Simulation summary

1. chromium metal (Cr) (space group Im-3m, #229): LAK density of states within about 0.4 eV of the Fermi energy 0.624 states/eV per atom
2. V (space group Im-3m): PBEsol density of states within about 0.4 eV of the Fermi energy 1.573 states/eV per atom